Compound; Symmetry; Case; Functional; Result; experiment
Al₃GaP₄; P4̄3m; biaxially strained by -0.8% in the (111) plane; GW (G0W0@PBEsol); calculated minimum direct band gap 2.148 eV; -
HoV₆Ge₄Si₂; P6/mmm; -; PBE; "lattice constant a 5.213 Å; c 8.425 Å"; -
cubic perovskite barium titanate; -; -1% uniaxial deformation along [111]; PBE; "directional harmonic mean hole mass ⟨1/mh*⟩⁻¹ 1.140 m_0; ΔE vs. the undeformed cell 1.289 meV atom⁻¹; uniaxial normal stress (compression negative) -2.953 GPa"; -
CsPbBrCl2; P4/mmm; -1% biaxial strain in the (100) plane; LDA; "directional harmonic mean hole mass ⟨1/mh*⟩⁻¹ 0.117 m_0; ΔE vs. the undeformed cell 1.860 meV atom⁻¹; avg. in-plane stress (+ = tension) -0.799 GPa"; -
Ga4P3As; Amm2; at 1.5 GPa; PET-OMat-S (machine-learned potential); V/N 21 Å3/atom; -
Ga₂AlP₂As; P3m1; -; PBE; "elastic modulus C13 33.71 GPa; elastic modulus C33 152.4 GPa; elastic modulus C44 41.07 GPa"; -
RbFeTe₂; C2/c; using the KFeTe₂ cell parameters; HSE06; "calculated minimum direct band gap 1.448 eV; largest atomic spin magnetic moment 3.528 Bohr magnetons"; -
Sr₃MgCoO₆; R3̄c; FM ordering; r2SCAN; largest atomic spin magnetic moment 0.842 Bohr magnetons; -
Fe7Co; Im-3m; +2% biaxial strain in the (001) plane; r2SCAN; "D(E) averaged from about 0.2 eV below to about 0.2 eV above EF 0.609 states/eV per atom; DOS spin polarization near EF -58.74 %; largest atomic spin magnetic moment 2.750 Bohr magnetons; ΔE vs. the undeformed cell 4.340 meV atom⁻¹; avg. in-plane stress (+ = tension) 3.619 GPa"; -
WRu3O8; Pmmm; +0.5% biaxial strain in the (001) plane; PET-MAD-S 1.6 (machine-learned potential); V/N 11 Å3/atom; -
PbBi2Te4; I-4m2; at 1.5 GPa; PBE; V/N 36 Å3/atom; -
SnGe3Te4; Pm; -; PBEsol; V/N 28 Å3/atom; -
ω-tantalum; -; -; PET-OMat-S (machine-learned potential); compression modulus 186 GPa; Ta (Im-3m): bulk modulus 193 GPa
Mo₂Ru₅Co; Amm2; -; MACE-MPA-0 (machine-learned potential); compression modulus 285 GPa; -
antiperovskite Na₃OCl; -; biaxially strained by +1% in the (001) plane; LDA; "softest optical mode frequency at q = 0 (negative if unstable) 72.06 cm^-1; mean electronic dielectric constant ε∞ 2.974; static refractive index n(0) averaged over directions 1.724; birefringence (ne − no) -0.003"; -
CdZnS2; P3m1; -; PBE0@PBE; calculated minimum direct band gap 3.007 eV; -